| crystal | symmetry | case | theory | remark | result |
|---|---|---|---|---|---|
| orthorhombic Cu3 Ni3 V2 | Pmmm | +2.4% uniaxial strain along [010] | DFT (PBEsol) | - | longest Cu bond length in the first coordination shell 2.651 Å; mean transverse normal strain -0.974 % |
| tetragonal Sn1 Te3 | P4/nmm | on the lattice of PbTe3 | DFT (PBEsol) | doubtful | density of states within about 0.2 eV of the Fermi energy 0.495 states/eV per atom |